According to PBE+D3(BJ), AlB3N4 (#44) (at 3 GPa) has a d_max from Al to its first coordination shell of 1.693 Å and a change in cell volume of -6.860 %.
According to LDA, ScGa2AlO6 (#8) (+3% biaxial strain in the (001) plane) has a d_max from Al to its first coordination shell of 2.067 Å and a perpendicular strain ε⊥ along the (001) normal of -1.764 %.
At the PBEsol level, InGa2Al2Sb5 (Imm2) (at 2 GPa) shows a d_max from Al to its first coordination shell of 2.644 Å and a change in cell volume of -3.569 %.
At the PBE level, Ga3AlO6 (#8) (-1.2% uniaxial strain along [010]) shows a d_max from Al to its first coordination shell of 1.824 Å and a mean lateral strain ε_lat of 0.333 %.
According to PBEsol, CuCo2AlO4 (#12) (-1.5% biaxial strain in the (001) plane) has a d_max from Al to its first coordination shell of 1.842 Å and a perpendicular strain ε⊥ along the (001) normal of 1.571 %.
At the PBEsol level, AlInGa4As6 (#8) (+3.6% biaxial strain in the (001) plane) shows a d_max from Al to its first coordination shell of 2.545 Å and a perpendicular strain ε⊥ along the (001) normal of -1.694 %.
According to PBEsol, InAlO3 (#8) (+0.8% biaxial strain in the (010) plane) has a d_max from Al to its first coordination shell of 2.038 Å and a perpendicular strain ε⊥ along the (010) normal of -0.393 %.
According to PBEsol, Al4PSb2As (#25) (at 8 GPa) has a d_max from Al to its first coordination shell of 2.548 Å and a change in cell volume of -9.546 %.
According to r²SCAN, TiPtCuAl3 (#38) (at 3 GPa) has a d_max from Al to its first coordination shell of 2.826 Å and a change in cell volume of -1.934 %.
At the PBEsol level, AgAl3 (C2/m) (+0.8% biaxial strain in the (001) plane) shows a d_max from Al to its first coordination shell of 2.945 Å and a perpendicular strain ε⊥ along the (001) normal of -0.733 %.
According to r²SCAN, In2AlAsSb2 (#44) (+2.4% biaxial strain in the (100) plane) has a d_max from Al to its first coordination shell of 2.712 Å and a perpendicular strain ε⊥ along the (100) normal of -1.385 %.
At the PBEsol level, TbAl4 (#74) shows a d_max from Al to its first coordination shell of 3.104 Å.
According to r²SCAN, Nb4AlN5 (#12) (-3% biaxial strain in the (100) plane) has a d_max from Al to its first coordination shell of 2.039 Å and a perpendicular strain ε⊥ along the (100) normal of 3.474 %.
According to PBEsol, Y3In4AlN8 (C222) (+1.5% uniaxial strain along [100]) has a d_max from Al to its first coordination shell of 2.263 Å and a mean lateral strain ε_lat of -0.346 %.
According to PBE, Li2GaAlO4 (#12) (+1% biaxial strain in the (001) plane) has a d_max from Al to its first coordination shell of 1.962 Å and a perpendicular strain ε⊥ along the (001) normal of -0.646 %.
At the PBEsol level, InGaAl2Sb4 (#6) (-1% uniaxial strain along [001]) shows a d_max from Al to its first coordination shell of 2.700 Å and a mean lateral strain ε_lat of 0.272 %.
According to r²SCAN, YAlO3 (#74) (-0.75% uniaxial strain along [100]) has a d_max from Al to its first coordination shell of 1.912 Å and a mean lateral strain ε_lat of 0.155 %.
At the PBE level, Cu2AlSb (#31) shows a d_max from Al to its first coordination shell of 2.640 Å.
At the r²SCAN level, Ba3Al2Sn2 (#71) (+1.6% biaxial strain in the (001) plane) shows a d_max from Al to its first coordination shell of 2.791 Å and a perpendicular strain ε⊥ along the (001) normal of -0.905 %.
At the PBEsol level, AuAlTi2O6 (#25) (at 10 GPa) (remark: doubtful) shows a d_max from Al to its first coordination shell of 1.837 Å.
At the PBE level, ScGa2AlN4 (#6) (+1% uniaxial strain along [010]) shows a d_max from Al to its first coordination shell of 1.958 Å and a mean lateral strain ε_lat of -0.267 %.
At the PBE level, Ga3Al3P5As (#25) (-1% uniaxial strain along [100]) shows a d_max from Al to its first coordination shell of 2.463 Å and a mean lateral strain ε_lat of 0.231 %.
At the PBEsol level, CoPt2NiAl4 (#38) shows a d_max from Al to its first coordination shell of 3.198 Å.
According to PBE, Al3BN4 (#6) (at 6 GPa) has a d_max from Al to its first coordination shell of 1.942 Å and a change in cell volume of -2.625 %.